DFT results

transition-state theory on HSE06-D3(BJ)//r2SCAN+rVV10 gives SnCl4 adsorbed on amorphous SiO2 with 4.1 OH per nm² (1.45 nm² cell, gas at 10 Pa) (remark: not checked against measurements; one patch of a glass that a learned potential made; the slab has a lower form) a log10 of the equilibrium site occupancy (fraction of sites) by the intact molecule at 250 °C, neglecting reactions of -5.1.